Task: estimate the r2SCAN+U result for sarcopside-type Ni3(PO4)2 (P21/c).
Answer: percent change in lattice parameter a per 1% change in volume 0.41, percent change in lattice parameter b per 1% change in volume 0.25 and percent change in lattice parameter c per 1% change in volume 0.34

Task: estimate the DFT-r2SCAN result for Ba3SiO5 (P-43m).
Answer: largest linear electro-optic coefficient 5.10 pm/V, largest EO figure of merit n³r 30.8 pm/V, highest n³r normalized by the relative permittivity in the field direction 2.08 pm/V and index of refraction 1.82